Calculations on an In atom (neighbours O at 2.04, 2.08, 2.17, 2.17 and 2.32 Å; nearest metal In at 3.15 Å; 4.93 Å from the defect) at an O vacancy (charge +1; the missing O was bonded to 1 In, 1 Ga and 2 Zn; nearest metals Zn at 1.9 Å, Ga at 2.0 Å, In at 2.5 Å, Zn at 2.9 Å and Ga at 3.7 Å) in amorphous InGaZnO4 (cooled at 3 K/ps) with DFT-r2SCAN (remark: not checked against measurements; a learned potential made the glass; this method's Ga and In couplings were 30 to 70% too small in two measured radicals; the isotropic part lacks core polarization; this form is never the stable one in HSE06) yield an A_iso(¹¹⁵In) of 131 MHz, a ¹¹⁵In A-tensor principal value (smallest by absolute value) of 127 MHz, an intermediate-magnitude principal value of the ¹¹⁵In hyperfine tensor of 127 MHz and a ¹¹⁵In HFCC (largest-magnitude principal component) of 138 MHz.